DFT results

| formula | symmetry | case | functional | remark | result |
|---|---|---|---|---|---|
| Mo₂RhTi₃ | #123 | - | r²SCAN | - | lattice parameter a 3.122 angstrom; unit cell dimension c 9.470 angstrom; density 7.887 g cm⁻³; average nearest-neighbor distance 2.712 angstrom; mean separation ⟨d⟩ between molybdenum and its 8 closest neighbors 2.715 angstrom |
| O₆RuSr₂Ti | #225 | - | r²SCAN | - | highest spin magnetic moment among all atomic sites 1.250 Bohr magnetons; Hill-averaged Poisson ratio 0.272; polycrystalline longitudinal elastic wave velocity v_l 7.548 km s⁻¹; transverse sound velocity v_t of the polycrystalline aggregate 4.226 km s⁻¹; Debye temperature from elastic constants 611.5 K |
| BiSe₂Ti | #187 | neutral Ti-on-Bi antisite, 36-atom host supercell | GAM | doubtful | net spin magnetisation per cell 9.037 Bohr magnetons |
| Bi₄GaSi₃Sn₄ | #8 | - | DFT-LDA | - | volume per atom 24.4 Å3/atom |